| crystal | symmetry | system | theory | result |
|---|---|---|---|---|
| ZrTaC2 | P4/nmm | 2 + 2 superlattice | PBEsol | resistivity from phonons at 300 K (in the basal plane) 19.67 μΩ cm; resistivity from phonons at 300 K (along c) 28.95 μΩ cm; electron-phonon coupling constant λ 0.500; electrons' mean free path at 300 K 6.807 nm |
| B19 WIr | - | +0.75% biaxial strain in the (001) plane | PBEsol | electron-phonon coupling constant λ 0.449; electrons' mean free path at 300 K 8.217 nm |
| Al4AsBi3 | #115 | on the lattice of Al4AsSb3 | AM05 | calculated band gap 0.20 eV |
| TiCuAl2 | #123 | - | r²SCAN | lowest optical phonon at the zone centre (negative if imaginary) 166.0 cm⁻¹ |
| PdNiSi4 | #123 | - | r²SCAN | volume 14.5 Å³/atom |
| SiS2 | #154 | - | SCAN | mean electron effective mass 0.55 m_e |
| Rb4I3Br | #221 | - | optB88-vdW | bulk modulus 13 GPa |
| Ca2PCl | #166 | - | PBEsol | hole mass (harmonic mean over directions) 0.692 m_e; shear modulus (Hill average) 23.74 GPa; Young's modulus (Hill average) 59.19 GPa; elastic constant C11 81.05 GPa; elastic constant C12 25.22 GPa |